(11-20)-oriented Ni2SnSb surface (P-6m2), 9.8 Å film by DFT (LDA) (remark: doubtful: it includes the strain energy of another functional's geometry) → γ_surf 1.4 J/m²
(100)-oriented Pd3Te2 surface (Cmcm), 5.8 Å film by PET-OMat-S (machine-learned potential) → γ_surf 0.4 J/m²
(100)-oriented Ru2Rh3Pt4 surface (C2/m), 21.8 Å film by optB88-vdW (remark: doubtful: it includes the strain energy of another functional's geometry) → γ_surf 3.0 J/m²
(100)-oriented Zn7Al surface (I4/mmm), 5.8 Å film by DFT-r2SCAN → γ_surf 1.0 J/m²
(001)-oriented FePSe surface (P21/c), 7.9 Å film by PET-OMAD-S (machine-learned potential) → γ_surf 0.8 J/m²
(100)-oriented TiMo2Ga2 surface (P4/mbm), 13.3 Å film by MACE-MPA-0 (machine-learned potential) → γ_surf 2.4 J/m²
(10-10)-oriented Y3Ni2AuIn3 surface (P-62m), 13.0 Å film by DFT-r2SCAN → γ_surf 1.4 J/m²
(11-20)-oriented ordered Ba0.5Sr0.5ZnSn surface (P-3m1), 9.2 Å film by DFT-PBEsol → γ_surf 0.8 J/m²
(001)-oriented lead(IV) oxide surface (Pnma), 11.3 Å film by DFT-HSE06 (remark: doubtful: it includes the strain energy of another functional's geometry) → γ_surf 1.1 J/m²
(001)-oriented Au3Sn2Ge2 surface (C2/m), 6.2 Å film by rev-vdW-DF2 (remark: doubtful: it includes the strain energy of another functional's geometry) → γ_surf 0.7 J/m²
(100)-oriented KBiO2 surface (C2/c), 9.6 Å film by DFT-HSE06 → γ_surf 0.4 J/m²
ScAgTe2 (R3m), (11-20) surface, 8.4 Å film by HISS+SOC (remark: doubtful: it includes the strain energy of another functional's geometry) → γ_surf 0.4 J/m²
(010)-oriented Rh5Sn surface (C2/m), 7.8 Å film by vdW-DF-cx (remark: doubtful: it includes the strain energy of another functional's geometry) → γ_surf 2.4 J/m²
(100)-oriented Y3Co surface (Pnma), 6.9 Å film by MS1 (remark: doubtful: it includes the strain energy of another functional's geometry) → γ_surf 1.1 J/m²
(110)-oriented D03 Mg3Pr surface, 5.2 Å film by MACE-MPA-0 (machine-learned potential) → γ_surf 0.7 J/m²
(100)-oriented Nb2Ir2In surface (P4/mbm), 7.7 Å film by PET-OMat-S (machine-learned potential) → γ_surf 2.0 J/m²
(0001)-oriented Pd3Au3Ag surface (P63/m), 11.7 Å film by BEEF-vdW (remark: doubtful: it includes the strain energy of another functional's geometry) → γ_surf 0.9 J/m²
RuBiSb (P21/c), (010) surface, 13.6 Å film by MACE-MPA-0 (machine-learned potential) → γ_surf 0.8 J/m²
(001)-oriented NaSnF2Br surface (P21/m), 7.7 Å film by DFT (LDA) (remark: doubtful: it includes the strain energy of another functional's geometry) → γ_surf 0.3 J/m²
HfRhPdSn (F-43m), (110) surface, 6.9 Å film by DFT-PBEsol → γ_surf 1.4 J/m²
(11-20)-oriented ScZrCu4Ga2 surface (P-6m2), 4.2 Å film by DFT-PBEsol → γ_surf 1.7 J/m²
(10-11)-oriented FeNi6 surface (R-3), 4.1 Å film by r²SCAN+SOC → γ_surf 2.6 J/m²
CrRh2Co (I4/mmm), (100) surface, 3.7 Å film by DFT-r2SCAN → γ_surf 2.3 J/m²
(100)-oriented anti-B-sesquioxide-type magnesium nitride surface (C2/m), 15.3 Å film by DFT-PBEsol → γ_surf 1.5 J/m²